DFT results

## Fr3FeF6 [Fm-3m], (110) surface, 10.1 Å film
sX-LDA results
EA: 2.10 eV

## Bi3InSe6 [P21/m], (010) surface, 6.2 Å film
r²SCAN results
EA: 4.33 eV

## MgCaP$_2$Se$_6$, neutral missing Se atom in a sheet, 30-atom supercell
r2SCAN-L results
remark: doubtful
EA: 3.96 eV

## HgSr$_2$AsSb [Cmc2$_1$, no. 36], (100) facet, thickness t = 6.9 Å
TASK results
EA: 1.90 eV

## AlSc$_2$Y$_2$N$_5$ [C2/m, no. 12], (100) facet, thickness t = 18.8 Å
PBEsol results
EA: 2.85 eV

## Hg$_2$MgSe$_3$ [Imm2, no. 44], (100) facet, thickness t = 8.6 Å
HSE06 results
EA: 4.28 eV

## Sb$_6$STe$_8$ [Cm, no. 8], 2D form, 2 monolayers
r2SCAN+rVV10 results
remark: doubtful
EA: 4.54 eV

## Ti$_2$Y$_2$O$_5$S$_2$ [I4/mmm, no. 139], (101) facet, thickness t = 11.1 Å
r²SCAN results
EA: 3.72 eV

## RbC [Pnma, no. 62], (010) facet, thickness t = 9.4 Å
PBEsol results
EA: 0.65 eV

## Sn$_3$O$_4$ [P2$_1$/c, no. 14], 2D form, 1L nanosheet
HSEsol results
EA: 2.24 eV

## K3NbSe2Te2 [Fmm2], (110) surface, 8.1 Å film
r2SCAN+D3(BJ) results
EA: 3.60 eV

## BaV2CoO8 [P-3], (10-10) surface, 8.9 Å film
r²SCAN results
EA: 7.03 eV